Ca₂BiVO₆ (I4/m, tetragonal) by PET-OMat-S (machine-learned potential) → volume 13.4 Å³ per atom